DFT results

An ordered monolayer of the thiol C10H5F17S (R-SH → RS* + H*, R = 1H,1H,2H,2H-perfluorodecyl, H* on a surface anion) on bare MgO(100) was studied in rev-vdW-DF2 (remark: this kind of calculation missed its lab check; at one density or more, protons moved, so the layer isn't quite the equation's product), where its packing density with the lowest energy per molecule among 2.84, 3.25 and 3.79 equals 3.79 molecules/nm². An ordered monolayer of the amine C10H6F17N (R-NH2 → RNH2*, R = 1H,1H,2H,2H-perfluorodecyl) on bare tetragonal SrTiO3(001), TiO2-ended was studied in BEEF-vdW on rev-vdW-DF2 geometries (remark: this kind of calculation missed its lab check), where its packing density with the lowest energy per molecule among 1.65, 2.2 and 3.3 equals 2.20 molecules/nm². An ordered monolayer of the sulfonic acid C18H38O3S (R-SO3H → RSO3* + H*, R = octadecyl, H* on a surface anion) on bare (1-102)-oriented α-Al2O3 substrate was studied in optB88-vdW on rev-vdW-DF2 geometries (remark: this kind of calculation missed its lab check), where its surface density that minimises the energy per molecule, of the two values 2.74 and 4.11 equals 4.11 molecules/nm². Within optB88-vdW on rev-vdW-DF2 geometries, an ordered monolayer of the phosphonic acid C8H19O3P (R-PO(OH)2 → RPO3* + H2, R = octyl) on bare Ni(111) (remark: this kind of calculation missed its lab check) is found to have a packing density with the lowest energy per molecule among 3.21, 3.85 and 4.81 of 3.21 molecules/nm².